Simulation summary

Task: estimate the r²SCAN result for Na2 O4 Si1 Zn1 (Pc, no. 7).
Answer: nearest neighbours (Si–O) 1.63 Å, nearest neighbours (Zn–O) 1.94 Å and nearest neighbours (Na–O) 2.24 Å

Q: What does r²SCAN + SOC give for Mg1 O6 Pt3 (Cmmm, no. 65) (remark: The undoped crystal's own electrons and holes change the coefficient by 10 μV/K or more up to 10¹⁹ per cm³ at 600 K and up to 10²⁰ at 900 K, and the second set's often at heavier doping and lower temperature too. Those values hang on the gap, and on giving electrons and holes the same relaxation time. r2SCAN usually makes a gap too narrow. HSE06 gives these bands a gap of 1.21 eV)?
A: The undoped Seebeck coefficient (300 K) is 623 μV/K, the undoped Seebeck coefficient (600 K) is 332 μV/K and the undoped Seebeck coefficient (900 K) is 231 μV/K.